- CdHgZnSe3 (Cm): PBE formation energy from the elements -0.5 eV atom⁻¹
- Mo6BC3 (Amm2): r2SCAN formation energy from the elements 0.1 eV atom⁻¹
- Ta2PbS6 (C2/m): PET-OMAD-S (machine-learned potential) (remark: doubtful: it includes the strain energy of another functional's geometry) formation energy from the elements -0.8 eV atom⁻¹
- Ge2Si9C (P3m1): PET-MAD-S 1.6 (machine-learned potential) formation energy from the elements 0.2 eV atom⁻¹
- Al4NAs3 (Amm2): PBE formation energy from the elements -0.5 eV atom⁻¹
- LiInO2 (P41212): LDA formation energy from the elements -1.9 eV atom⁻¹
- In2GaN3 (I-4m2): PET-OMat-S+D3(BJ) (machine-learned potential) formation energy from the elements -0.2 eV atom⁻¹
- ordered Ge0.25Sn0.25Si0.5O2 (P3): SevenNet-0 (machine-learned potential) formation energy from the elements -2.2 eV atom⁻¹
- La2PdAuSi4 (Amm2): MACE-MPA-0 (machine-learned potential) formation energy from the elements -0.6 eV atom⁻¹
- BaSc2NbO6 (R32): SevenNet-l3i5 (machine-learned potential) formation energy from the elements -2.9 eV atom⁻¹
- Na2BiSbO6 (R3): PBE formation energy from the elements -1.3 eV atom⁻¹
- ZnSn2O3, sheet: r2SCAN formation energy from the elements -1.3 eV atom⁻¹
- Mn2FeTe3 (R32): PET-OMat-S (machine-learned potential) formation energy from the elements 0.0 eV atom⁻¹
- RbSbRu2O6 (P4/mmm): SevenNet-l3i5 (machine-learned potential) formation energy from the elements -0.9 eV atom⁻¹
- lithium metatantalate (LiTaO3) (P4/mbm): PBEsol formation energy from the elements -2.7 eV atom⁻¹ [experimental value: LiTaO3 (hexagonal, R3c): formation enthalpy = -1419.2 kJ/mol (298 K)]
- Zr2TaN3 (P-3m1): PBE formation energy from the elements -1.5 eV atom⁻¹
- Mg2ZnCu3 (R-3m): LDA formation energy from the elements -0.2 eV atom⁻¹
- RbBr2F (P4/mmm): PBEsol formation energy from the elements -1.5 eV atom⁻¹
- In2CuSn (P3m1): SevenNet-l3i5 (machine-learned potential) (remark: doubtful: it relaxed to a cell whose proportions differ from the given one's by over 8%) formation energy from the elements 0.1 eV atom⁻¹
- ordered WSe0.5Te1.5 (C2/m): LDA formation energy from the elements -0.1 eV atom⁻¹
- Sr3HfTi2O9 (P4/mmm): PBEsol (remark: doubtful: it includes the strain energy of another functional's geometry) formation energy from the elements -3.3 eV atom⁻¹
- pyrite-type cobalt ditelluride: LDA (remark: doubtful: it includes the strain energy of another functional's geometry) formation energy from the elements -0.3 eV atom⁻¹ [experimental value: CoTe2 (Pnnm): formation enthalpy = -19.5 kcal/mol (measured at 603-723 K, corrected to 298 K with estimated heat capacity change, emf cell)]
- Pt3NiGe2Si2 (Pm): r2SCAN (remark: doubtful: it includes the strain energy of another functional's geometry) formation energy from the elements -0.5 eV atom⁻¹
- Ba2TiMoO6 (P4/mmm): RPBE (remark: doubtful: it includes the strain energy of another functional's geometry) formation energy from the elements -2.5 eV atom⁻¹